wet-chemical oxidation of the Ge-Ge bond in a GeH(GeH₃)(OH)-GeH₃ cluster representing germanium by aqueous PAA (peracetic acid), extra explicit H2O: 3, etchant: 1 mol/L, reaction type: multistep oxidation by r2SCAN-D4/SMD//B3LYP-D4 (remark: this method missed its lab check) -> free energy of the pre-reaction complex with respect to the isolated reactants at 25 °C 14.6 kJ mol⁻¹, Gibbs free energy of the first transition state (Ge-O bond formation and 2 H transfers) relative to the separated reactants at 25 °C 66.2 kJ mol⁻¹, ΔG(INT1, adduct) at 25 °C relative to separated reactants 66.7 kJ mol⁻¹, G_rel of intermediate 2 (adduct, 25 °C, reference: reactants at infinite separation) 22.5 kJ mol⁻¹, Gibbs energy of the third transition state relative to the separated reactants (Ge-O forms, Ge-Ge breaks and O-O breaks, 25 °C) 62.1 kJ/mol, ΔG(separated reactants → product complex) at 25 °C -347.7 kJ mol⁻¹
the aqueous cleavage of the Al-N bond of Al(OH)2(H2O)-NHAl(OH)2(H2O) (a cluster model of AlN) by NH2OH (by its O), 3 further explicit waters, etchant at 1 mol/L, a path on which the metal first binds the new group by PBE0-D3(BJ)/SMD//B3LYP-D4 (remark: this method missed its lab check; includes the metal's uptake of water; the metal may hold too few waters; forms with a further bridge, which can be much lower, were left out) -> free energy of the pre-reaction complex with respect to the isolated reactants at 25 °C -25.7 kJ mol⁻¹, Gibbs free energy difference ΔG at 25 °C of transition state 1 (Al-O formation accompanied by H transfer) with respect to the sum of the isolated reactants 21.0 kJ mol⁻¹, G(intermediate) − G(separated reactants) at 25 °C (bond intact, new non-aqua ligand on the metal) -10.7 kJ mol⁻¹, relative free energy of TS2 at 25 °C (Al-N cleavage, separated reactants taken as zero) 36.1 kJ mol⁻¹, ΔG(separated reactants → product complex) at 25 °C -56.1 kJ mol⁻¹
aqueous-phase reaction of HF₂⁻ with SiH(SiH₃)₂-SiH₃ (Si cluster model) that breaks the Si-Si bond, 3 additional explicit water molecules, 1 M etchant, associative mechanism by r2SCAN-D4/SMD//B3LYP-D4 (remark: this method missed its lab check) -> free energy of the pre-reaction complex with respect to the isolated reactants at 25 °C 30.5 kJ mol⁻¹, Gibbs free energy of the first transition state (Si-F bond formation and 2 H transfers) relative to the separated reactants at 25 °C 68.1 kJ mol⁻¹, free energy of the adduct intermediate relative to the isolated reactants at 25 °C 64.8 kJ mol⁻¹, G(TS2) − G(separated reactants) for Si–Si cleavage with H transfer at 25 °C 113.0 kJ mol⁻¹, ΔG(separated reactants → product complex) at 25 °C -33.3 kJ mol⁻¹
oxidation of the Si-Si linkage in SiH₂F-SiH₃ (a molecular model of silicon) in aqueous media with H₂O₂ as the oxidant, extra explicit H2O: 3, etchant: 1 mol/L, reaction type: multistep oxidation by DLPNO-CCSD(T)/CBS//B3LYP-D4 plus ωB97M-V/SMD solvation (remark: this method missed its lab check) -> free energy of the pre-reaction complex with respect to the isolated reactants at 25 °C 29.6 kJ mol⁻¹, Gibbs free energy of the first transition state (Si-O bond formation and 2 H transfers) relative to the separated reactants at 25 °C 66.4 kJ mol⁻¹, free energy of the adduct intermediate relative to the isolated reactants at 25 °C 54.1 kJ mol⁻¹, Gibbs energy of the second transition state relative to the separated reactants (2 Si-O bonds form, Si-Si breaks, O-O breaks and 2 H transfers, 25 °C) 97.9 kJ/mol, ΔG(separated reactants → product complex) at 25 °C -513.9 kJ mol⁻¹
the aqueous cleavage of the Sn-O bond of Sn(OH)3-OSi(OH)3 (a cluster model of a silicate of Sn) by F⁻, 3 further explicit waters, etchant at 1 mol/L, a path on which the metal first binds the new group by LC-ωPBE-D3(BJ)/SMD//B3LYP-D4 (remark: this method missed its lab check; includes the metal's uptake of water; the metal may hold too few waters; forms with a further bridge, which can be much lower, were left out) -> free energy of the pre-reaction complex with respect to the isolated reactants at 25 °C -22.4 kJ mol⁻¹, Gibbs free energy change at 25 °C from the separated reactants to transition state 1 (Sn-F bond-forming step) -5.1 kJ mol⁻¹, relative free energy ΔG of IM1 at 25 °C (bond still intact, new ligand other than water at the metal centre, separated reactants taken as zero) -58.0 kJ mol⁻¹, TS2 free energy vs. free reactants (2 H transfers, 25 °C) -27.6 kJ mol⁻¹, ΔG(separated reactants → Int2) at 25 °C, with the bond still intact and a new ligand other than water on the metal -42.2 kJ mol⁻¹, Gibbs free energy of TS3 (Sn-O bond cleavage) relative to the separated reactants at 25 °C -23.8 kJ mol⁻¹
the aqueous oxidation of the Ge-Ge bond of Ge(SiH3)2(OH)-GeH3 (a cluster model of SiGe) by HO2⁻, 3 further explicit waters, etchant at 1 mol/L, one-step oxidation by ωB97M-V/C-PCM//B3LYP-D4 (remark: this method missed its lab check) -> free energy of the pre-reaction complex with respect to the isolated reactants at 25 °C 6.6 kJ mol⁻¹, Gibbs energy of the transition state relative to the separated reactants (2 Ge-O bonds form, Ge-Ge breaks, O-O breaks and H transfer, 25 °C) 68.0 kJ/mol, ΔG(separated reactants → product complex) at 25 °C -344.2 kJ mol⁻¹
Ge(OH)₃-OSi(OH)₃ + HF + H₃O⁺ reaction (aqueous, Ge-O cleavage, SiGe oxide cluster model), associative reaction path, 1 M etchant as a preformed complex, 3 added explicit waters by r2SCAN-D4/SMD//B3LYP-D4 (remark: this method missed its lab check) -> free energy of the pre-reaction complex with respect to the isolated reactants at 25 °C 18.8 kJ mol⁻¹, Gibbs free energy difference ΔG at 25 °C of transition state 1 (Ge-F formation accompanied by H transfer) with respect to the sum of the isolated reactants 24.9 kJ mol⁻¹, ΔG(INT1, adduct) at 25 °C relative to separated reactants 12.6 kJ mol⁻¹, ΔG of TS2 vs. separated reactants (H transfer, 25 °C) 11.5 kJ mol⁻¹, G_rel of intermediate 2 (adduct, 25 °C, reference: reactants at infinite separation) 11.5 kJ mol⁻¹, Gibbs free energy of TS3 (Ge-O bond cleavage) relative to the separated reactants at 25 °C 20.4 kJ mol⁻¹
Si nitride Si-N scission by HF (Si(NH₂)₂(OH)-NHSiH₃ cluster, aqueous phase), 3 additional explicit water molecules, 1 M etchant, associative mechanism by r2SCAN-D4/SMD//B3LYP-D4 (remark: this method missed its lab check) -> free energy of the pre-reaction complex with respect to the isolated reactants at 25 °C -12.0 kJ mol⁻¹, Gibbs free energy change at 25 °C from the separated reactants to transition state 1 (Si-O bond-forming step) 14.7 kJ mol⁻¹, ΔG(INT1, adduct) at 25 °C relative to separated reactants -8.8 kJ mol⁻¹, G_rel of intermediate 2 (adduct, 25 °C, reference: reactants at infinite separation) -15.5 kJ mol⁻¹, free energy at 25 °C of the third activated complex (3 hydrogen transfers) with the separated reactants taken as zero -6.2 kJ mol⁻¹, Gibbs energy ΔG at 25 °C of the third intermediate (an adduct) referenced to infinitely separated reactants -55.9 kJ mol⁻¹
the aqueous cleavage of the Si-Si bond of SiH2(SiH3)-SiH3 (a cluster model of silicon) by acid hydrolysis with H3O⁺, 3 further explicit waters, etchant at 1 mol/L, direct path with no adduct by LC-ωPBE-D3(BJ)/SMD//B3LYP-D4 (remark: this method missed its lab check; probably too high, as the hydronium must stay beside the bond) -> free energy of the pre-reaction complex with respect to the isolated reactants at 25 °C 34.2 kJ mol⁻¹, free-energy barrier from the separated reactants for Si–O bond formation and Si–Si bond cleavage with 2 hydrogen transfers at 25 °C 185.8 kJ mol⁻¹, ΔG(separated reactants → product complex) at 25 °C -8.3 kJ mol⁻¹
reaction of the F⁻ anion with Sn(OH)₃–OSn(OH)₃ (model compound for SnO₂) that cleaves the Sn–O linkage in water, no further explicit waters, etchant at 1 mol/L, a path on which the metal first binds the new group by ωB97M-V/C-PCM//B3LYP-D4 (remark: this method missed its lab check; includes the metal's uptake of water; the metal may hold too few waters; with so few waters the separated reactants lie too high, so the etchant seems too reactive; forms with a further bridge, which can be much lower, were left out) -> free energy of the pre-reaction complex with respect to the isolated reactants at 25 °C -54.8 kJ mol⁻¹, G(intermediate) − G(separated reactants) at 25 °C (bond intact, new non-aqua ligand on the metal) -130.3 kJ mol⁻¹, relative free energy of TS2 at 25 °C (Sn-O cleavage, separated reactants taken as zero) -11.2 kJ mol⁻¹, ΔG(separated reactants → product complex) at 25 °C -11.7 kJ mol⁻¹
aqueous-phase reaction of F⁻ with the gallium silicate model cluster Si(OH)₃–OGa(OH)₂(H₂O) that breaks the Si–O bond, 3 additional explicit water molecules, 1 M etchant, associative mechanism by r2SCAN-D4/SMD//B3LYP-D4 (remark: this method missed its lab check; includes the metal's uptake of water; the metal may hold too few waters; forms with a further bridge, which can be much lower, were left out) -> free energy of the pre-reaction complex with respect to the isolated reactants at 25 °C -28.6 kJ mol⁻¹, Gibbs free energy change at 25 °C from the separated reactants to transition state 1 (Si-F bond-forming step) 44.1 kJ mol⁻¹, free energy of the adduct intermediate relative to the isolated reactants at 25 °C -7.0 kJ mol⁻¹, relative free energy of TS2 at 25 °C (Si-O cleavage, separated reactants taken as zero) 1.4 kJ mol⁻¹, ΔG(separated reactants → product complex) at 25 °C -26.5 kJ mol⁻¹
Sn-N scission by HCl at an oxidized Sn nitride surface (aqueous, cluster model Sn(OH)₃-NHSn(OH)₃), with 3 extra waters treated explicitly, 1 mol L⁻¹ preassembled etchant, metal first coordinates the incoming group by ωB97M-V/C-PCM//B3LYP-D4 (remark: this method missed its lab check; includes the metal's uptake of water; the metal may hold too few waters; forms with a further bridge, which can be much lower, were left out) -> free energy of the pre-reaction complex with respect to the isolated reactants at 25 °C -115.8 kJ mol⁻¹, Gibbs free energy change at 25 °C from the separated reactants to transition state 1 (Sn-Cl bond-forming step) -105.3 kJ mol⁻¹, G(intermediate) − G(separated reactants) at 25 °C (bond intact, new non-aqua ligand on the metal) -141.0 kJ mol⁻¹, relative free energy of TS2 at 25 °C (Sn-N cleavage, separated reactants taken as zero) -87.4 kJ mol⁻¹, ΔG(separated reactants → product complex) at 25 °C -136.1 kJ mol⁻¹
aqueous cleavage of the Si-O bond of Si(OH)3-OSO2OH (a cluster model of SiO2 in sulfuric acid) by acid hydrolysis with H3O⁺, 3 additional explicit water molecules, 1 M etchant, associative mechanism by ωB97M-V/SMD//B3LYP-D4 (remark: this method missed its lab check; probably too high, as the hydronium must stay beside the bond) -> free energy of the pre-reaction complex with respect to the isolated reactants at 25 °C 5.5 kJ mol⁻¹, Gibbs free energy change at 25 °C from the separated reactants to transition state 1 (Si-O bond-forming step) 32.9 kJ mol⁻¹, free energy of the adduct intermediate relative to the isolated reactants at 25 °C 32.6 kJ mol⁻¹, free energy of the second transition state (Si–O bond breaking and hydrogen transfer) with respect to the isolated reactants at 25 °C 32.7 kJ mol⁻¹, ΔG(separated reactants → product complex) at 25 °C 1.2 kJ mol⁻¹
hydrolysis of Si(OSiH₃)F₂–OSiH₃ (a cluster mimicking SiO₂) at the Si–O bond promoted by H₂SO₄(aq), associative reaction path, 1 M etchant as a preformed complex, 3 added explicit waters by PBE0-D3(BJ)/SMD//B3LYP-D4 (remark: this method missed its lab check) -> free energy of the pre-reaction complex with respect to the isolated reactants at 25 °C 34.8 kJ mol⁻¹, Gibbs free energy change at 25 °C from the separated reactants to transition state 1 (Si-O bond-forming step) 60.7 kJ mol⁻¹, ΔG(INT1, adduct) at 25 °C relative to separated reactants 50.8 kJ mol⁻¹, TS2 free energy vs. free reactants (2 H transfers, 25 °C) 53.8 kJ mol⁻¹, G_rel of intermediate 2 (adduct, 25 °C, reference: reactants at infinite separation) 52.8 kJ mol⁻¹, Gibbs free energy of TS3 (Si-O bond cleavage) relative to the separated reactants at 25 °C 64.4 kJ mol⁻¹
the aqueous cleavage of the Si-N bond of Si(OH)2-NH in the ring Si(OH)2NH(SiH2NH) (a cluster model of silicon nitride) by OH⁻, 3 further explicit waters, etchant at 1 mol/L, associative path by ωB97M-V/C-PCM//B3LYP-D4 (remark: this method missed its lab check) -> free energy of the pre-reaction complex with respect to the isolated reactants at 25 °C -2.4 kJ mol⁻¹, Gibbs free energy change at 25 °C from the separated reactants to transition state 1 (Si-O bond-forming step) 38.8 kJ mol⁻¹, free energy of the adduct intermediate relative to the isolated reactants at 25 °C -5.9 kJ mol⁻¹, ΔG(separated reactants → product complex) at 25 °C -107.0 kJ mol⁻¹
hydrolysis of the Si–H bond of SiHF₂-H in water, 3 additional explicit water molecules, pure water, associative mechanism by r2SCAN-D4/SMD//B3LYP-D4 (remark: this method missed its lab check) -> free energy of the pre-reaction complex with respect to the isolated reactants at 25 °C 26.1 kJ mol⁻¹, Gibbs free energy difference ΔG at 25 °C of transition state 1 (Si-O formation accompanied by H transfer) with respect to the sum of the isolated reactants 45.4 kJ mol⁻¹, Gibbs energy change from the separated reactants to transition state 2 (Si–H bond scission accompanied by hydrogen transfer) at 25 °C 42.0 kJ mol⁻¹, ΔG(separated reactants → product complex) at 25 °C -89.3 kJ mol⁻¹
Si–Br bond scission by OH⁻(aq) in the SiH(SiH₃)₂–Br cluster representing a halogen-etched Si surface, 3 extra explicit H2O, [etchant] = 1 M, direct route, no adduct by ωB97M-V/SMD//B3LYP-D4 (remark: this method missed its lab check) -> free energy of the pre-reaction complex with respect to the isolated reactants at 25 °C 30.0 kJ mol⁻¹, ΔG(separated reactants → product complex) at 25 °C -95.0 kJ mol⁻¹
the aqueous cleavage of the Ge-H bond of GeF3-H by HF, 3 further explicit waters, etchant at 1 mol/L, associative path by DLPNO-CCSD(T)/CBS//B3LYP-D4 plus ωB97M-V/SMD solvation (remark: this method missed its lab check) -> free energy of the pre-reaction complex with respect to the isolated reactants at 25 °C 33.2 kJ mol⁻¹, ΔG(INT1, adduct) at 25 °C relative to separated reactants 23.5 kJ mol⁻¹, ΔG(TS2, Ge–F formation + H transfer) vs. separated reactants at 25 °C 65.5 kJ mol⁻¹, G_rel of intermediate 2 (adduct, 25 °C, reference: reactants at infinite separation) 34.4 kJ mol⁻¹, Gibbs energy of the third transition state relative to the separated reactants (Ge-H breaks and H transfer, 25 °C) 109.1 kJ/mol, ΔG(separated reactants → product complex) at 25 °C -8.1 kJ mol⁻¹
aqueous oxidation of the Si-H bond of Si(OSiH3)3-H (a cluster model of silicon's native oxide) by peracetic acid, extra explicit H2O: 3, etchant: 1 mol/L, reaction type: multistep oxidation by r2SCAN-D4/SMD//B3LYP-D4 (remark: this method missed its lab check) -> free energy of the pre-reaction complex with respect to the isolated reactants at 25 °C 26.6 kJ mol⁻¹, free energy of the adduct intermediate relative to the isolated reactants at 25 °C 60.6 kJ mol⁻¹, ΔG‡ of TS2 for H transfer with O–H formation, Si–H cleavage and O–O cleavage at 25 °C, measured from the separated reactants 62.4 kJ mol⁻¹, ΔG(separated reactants → product complex) at 25 °C -426.9 kJ mol⁻¹
reaction of the silicon oxynitride model cluster Si(OSiH₃)₂(NH₂)-OSiH₃ with HF in water to break the Si–O bond, 3 additional explicit water molecules, 1 M etchant, associative mechanism by PBE0-D3(BJ)/SMD//B3LYP-D4 (remark: this method missed its lab check) -> free energy of the pre-reaction complex with respect to the isolated reactants at 25 °C 17.1 kJ mol⁻¹, Gibbs free energy change at 25 °C from the separated reactants to transition state 1 (Si-F bond-forming step) 34.1 kJ mol⁻¹, ΔG(INT1, adduct) at 25 °C relative to separated reactants -20.4 kJ mol⁻¹, Gibbs free energy of TS2 (Si–O bond formation) relative to the separated reactants at 25 °C 5.5 kJ mol⁻¹, G_rel of intermediate 2 (adduct, 25 °C, reference: reactants at infinite separation) -5.7 kJ mol⁻¹, free energy at 25 °C of the third activated complex (3 hydrogen transfers) with the separated reactants taken as zero 21.3 kJ mol⁻¹
aqueous-phase Si–N bond scission via acidic hydrolysis with H₃O⁺ at the Si(NH₂)₂-NH site of a Si(NH₂)₂NH(SiH₂NH) ring cluster representing silicon nitride, 3 additional explicit water molecules, 1 M etchant, associative mechanism by LC-ωPBE-D3(BJ)/SMD//B3LYP-D4 (remark: this method missed its lab check) -> free energy of the pre-reaction complex with respect to the isolated reactants at 25 °C -12.7 kJ mol⁻¹, Gibbs free energy change at 25 °C from the separated reactants to transition state 1 (Si-O bond-forming step) 3.4 kJ mol⁻¹, ΔG(INT1, adduct) at 25 °C relative to separated reactants -11.9 kJ mol⁻¹, G_rel of intermediate 2 (adduct, 25 °C, reference: reactants at infinite separation) -10.1 kJ mol⁻¹, Gibbs energy ΔG at 25 °C of the third intermediate (an adduct) referenced to infinitely separated reactants -65.6 kJ mol⁻¹, ΔG(TS4) vs. separated reactants (2 H transfers, 25 °C) -48.9 kJ mol⁻¹
silicon–carbon bond cleavage by the F⁻ ion in water for SiC or SiCO modeled as the cluster Si(OH)₃-C(SiH₃)₃, 3 additional explicit water molecules, 1 M etchant, associative mechanism by PBE0-D3(BJ)/SMD//B3LYP-D4 (remark: this method missed its lab check) -> free energy of the pre-reaction complex with respect to the isolated reactants at 25 °C 2.1 kJ mol⁻¹, Gibbs free energy change at 25 °C from the separated reactants to transition state 1 (Si-F bond-forming step) 53.4 kJ mol⁻¹, free energy of the adduct intermediate relative to the isolated reactants at 25 °C 45.3 kJ mol⁻¹, free energy of the second transition state (Si–C bond breaking and hydrogen transfer) relative to the isolated reactants at 25 °C 78.0 kJ mol⁻¹, ΔG(separated reactants → product complex) at 25 °C -42.9 kJ mol⁻¹
Si-Si scission by HF(aq) (Si model cluster: Si(SiH₃)F₂-SiH₃), 4 additional explicit water molecules, 1 M etchant, associative mechanism by DLPNO-CCSD(T)/CBS//B3LYP-D4 plus ωB97M-V/SMD solvation (remark: this method missed its lab check) -> free energy of the pre-reaction complex with respect to the isolated reactants at 25 °C 29.5 kJ mol⁻¹, Gibbs free energy difference ΔG at 25 °C of transition state 1 (Si-F formation accompanied by H transfer) with respect to the sum of the isolated reactants 34.3 kJ mol⁻¹, free energy of the adduct intermediate relative to the isolated reactants at 25 °C 25.0 kJ mol⁻¹, Gibbs energy at 25 °C of the second activated complex (Si–Si bond scission and 2 hydrogen transfers) taking the separated reactants as zero 77.4 kJ mol⁻¹, ΔG(separated reactants → product complex) at 25 °C -91.6 kJ mol⁻¹
oxidation of the Ge-Si bond in the SiGe cluster model GeH(SiH₃)F-SiH₃ by aqueous peracetic acid, extra explicit H2O: 3, etchant: 1 mol/L, reaction type: multistep oxidation by ωB97M-V/SMD//B3LYP-D4 (remark: this method missed its lab check) -> free energy of the pre-reaction complex with respect to the isolated reactants at 25 °C 19.3 kJ mol⁻¹, Gibbs free energy of the first transition state (Si-O bond formation and 3 H transfers) relative to the separated reactants at 25 °C 75.9 kJ mol⁻¹, G_rel (intermediate, scissile bond intact, 25 °C, zero at separated reactants) 75.5 kJ mol⁻¹, Gibbs energy of the second transition state relative to the separated reactants (Ge-O forms, Ge-Si breaks, O-O breaks and H transfer, 25 °C) 88.7 kJ/mol, ΔG(separated reactants → product complex) at 25 °C -434.8 kJ mol⁻¹
hydrolysis of the Si–F bond of Si(OH)₂F-F in water, 3 additional explicit water molecules, pure water, associative mechanism by PBE0-D3(BJ)/SMD//B3LYP-D4 (remark: this method missed its lab check) -> free energy of the pre-reaction complex with respect to the isolated reactants at 25 °C 0.3 kJ mol⁻¹, Gibbs free energy change at 25 °C from the separated reactants to transition state 1 (Si-O bond-forming step) 28.4 kJ mol⁻¹, ΔG(INT1, adduct) at 25 °C relative to separated reactants 15.7 kJ mol⁻¹, ΔG of TS2 vs. separated reactants (H transfer, 25 °C) 24.5 kJ mol⁻¹, G_rel of intermediate 2 (adduct, 25 °C, reference: reactants at infinite separation) 24.5 kJ mol⁻¹, free energy of TS3 with respect to the isolated reactants at 25 °C for Si–F bond cleavage with 2 hydrogen transfers 43.9 kJ mol⁻¹
aqueous Si(OSiH₃)(OH)₂-OSiH₃ + HF reaction (Si–O cleavage, SiO₂ cluster model), 1 further explicit water, etchant at 1 mol/L, associative path by ωB97M-V/SMD//B3LYP-D4 (remark: this method missed its lab check) -> free energy of the pre-reaction complex with respect to the isolated reactants at 25 °C 21.9 kJ mol⁻¹, Gibbs free energy of the first transition state (Si-F bond formation and 2 H transfers) relative to the separated reactants at 25 °C 77.7 kJ mol⁻¹, ΔG(INT1, adduct) at 25 °C relative to separated reactants 23.8 kJ mol⁻¹, TS2 free energy vs. free reactants (2 H transfers, 25 °C) 68.2 kJ mol⁻¹, G_rel of intermediate 2 (adduct, 25 °C, reference: reactants at infinite separation) 39.6 kJ mol⁻¹, ΔG(separated reactants → product complex) at 25 °C 11.9 kJ mol⁻¹
the aqueous oxidation of the Ge-Si bond of Ge(OH)2F-SiH3 (a cluster model of SiGe) by H2O2, 3 further explicit waters, etchant at 1 mol/L, multistep oxidation by ωB97M-V/C-PCM//B3LYP-D4 (remark: this method missed its lab check) -> free energy of the pre-reaction complex with respect to the isolated reactants at 25 °C 21.1 kJ mol⁻¹, relative Gibbs free energy of Int1 (bond unbroken, 25 °C, separated reactants = 0) 28.9 kJ mol⁻¹, free energy of the second transition state (Ge–Si bond breaking and hydrogen transfer) with respect to the isolated reactants at 25 °C 41.8 kJ mol⁻¹, relative Gibbs free energy of intermediate 2 at 25 °C (bond broken and not replaced, separated reactants = 0) -24.1 kJ mol⁻¹, Gibbs energy of the third intermediate relative to the separated reactants (with the bond broken and nothing in its place, 25 °C) -45.8 kJ/mol, Gibbs energy of the fourth transition state relative to the separated reactants (Ge-O forms, O-O breaks and 3 H transfers, 25 °C) 51.2 kJ/mol
the aqueous cleavage of the Sn-O bond of Sn(OH)3-OSn(OH)3 (a cluster model of SnO2) by H2O2 (keeping its O-O bond), 3 further explicit waters, etchant at 1 mol/L, a path on which the metal first binds the new group by LC-ωPBE-D3(BJ)/SMD//B3LYP-D4 (remark: this method missed its lab check; includes the metal's uptake of water; the metal may hold too few waters; forms with a further bridge, which can be much lower, were left out) -> free energy of the pre-reaction complex with respect to the isolated reactants at 25 °C -72.3 kJ mol⁻¹, Gibbs free energy change at 25 °C from the separated reactants to transition state 1 (Sn-O bond-forming step) -33.7 kJ mol⁻¹, relative free energy ΔG of IM1 at 25 °C (bond still intact, new ligand other than water at the metal centre, separated reactants taken as zero) -70.8 kJ mol⁻¹, ΔG of TS2 vs. separated reactants (H transfer, 25 °C) -47.8 kJ mol⁻¹, ΔG(separated reactants → Int2) at 25 °C, with the bond still intact and a new ligand other than water on the metal -63.7 kJ mol⁻¹, Gibbs free energy of TS3 (Sn-O bond cleavage) relative to the separated reactants at 25 °C -21.5 kJ mol⁻¹
NH₃-promoted Si–N hydrolysis of the silicon nitride model cluster Si(OH)₃-NH₂ in water, 3 additional explicit water molecules, 1 M etchant, associative mechanism by LC-ωPBE-D3(BJ)/SMD//B3LYP-D4 (remark: this method missed its lab check) -> free energy of the pre-reaction complex with respect to the isolated reactants at 25 °C 27.3 kJ mol⁻¹, Gibbs free energy difference ΔG at 25 °C of transition state 1 (Si-O formation accompanied by H transfer) with respect to the sum of the isolated reactants 43.2 kJ mol⁻¹, ΔG(INT1, adduct) at 25 °C relative to separated reactants 13.8 kJ mol⁻¹, G_rel of intermediate 2 (adduct, 25 °C, reference: reactants at infinite separation) -2.3 kJ mol⁻¹, Gibbs free energy of TS3 (Si-N bond cleavage) relative to the separated reactants at 25 °C 12.0 kJ mol⁻¹, ΔG(separated reactants → product complex) at 25 °C -34.4 kJ mol⁻¹
OH⁻-mediated Si–N bond breaking in the Si(NH₂)₂F-NHSiH₃ cluster model of silicon nitride in water, 4 additional explicit water molecules, 1 M etchant, associative mechanism by r2SCAN-D4/SMD//B3LYP-D4 (remark: this method missed its lab check) -> free energy of the pre-reaction complex with respect to the isolated reactants at 25 °C 18.7 kJ mol⁻¹, Gibbs free energy change at 25 °C from the separated reactants to transition state 1 (Si-O bond-forming step) 47.4 kJ mol⁻¹, ΔG(INT1, adduct) at 25 °C relative to separated reactants -14.6 kJ mol⁻¹, ΔG of TS2 vs. separated reactants (H transfer, 25 °C) 11.8 kJ mol⁻¹, G_rel of intermediate 2 (adduct, 25 °C, reference: reactants at infinite separation) 15.1 kJ mol⁻¹, ΔG(separated reactants → product complex) at 25 °C -37.4 kJ mol⁻¹
aqueous-phase H₂PO₄⁻ attack cleaving the Ti–N linkage of the Ti(OH)₃-NHTi(OH)₃ cluster representing an oxidized titanium nitride surface, 3 additional explicit waters, etchant concentration 1 mol/L, via initial coordination of the entering group to the metal by PBE0-D3(BJ)/SMD//B3LYP-D4 (remark: this method missed its lab check; includes the metal's uptake of water; the metal may hold too few waters; forms with a further bridge, which can be much lower, were left out) -> free energy of the pre-reaction complex with respect to the isolated reactants at 25 °C -17.5 kJ mol⁻¹, Gibbs free energy change at 25 °C from the separated reactants to transition state 1 (Ti-O bond-forming step) -14.9 kJ mol⁻¹, G(intermediate) − G(separated reactants) at 25 °C (bond intact, new non-aqua ligand on the metal) -55.5 kJ mol⁻¹, relative free energy of TS2 at 25 °C (Ti-N cleavage, separated reactants taken as zero) -31.7 kJ mol⁻¹, ΔG(separated reactants → product complex) at 25 °C -92.7 kJ mol⁻¹
reaction of the silicon oxynitride model cluster Si(NH₂)(OH)₂-OSiH₃ with H₃PO₄ in water to break the Si–O bond, 3 additional explicit water molecules, 1 M etchant, associative mechanism by r2SCAN-D4/SMD//B3LYP-D4 (remark: this method missed its lab check) -> free energy of the pre-reaction complex with respect to the isolated reactants at 25 °C -12.9 kJ mol⁻¹, ΔG(INT1, adduct) at 25 °C relative to separated reactants -40.7 kJ mol⁻¹, G_rel of intermediate 2 (adduct, 25 °C, reference: reactants at infinite separation) 13.2 kJ mol⁻¹, Gibbs free energy of TS3 (Si-O bond cleavage) relative to the separated reactants at 25 °C 24.5 kJ mol⁻¹, ΔG(separated reactants → product complex) at 25 °C 5.2 kJ mol⁻¹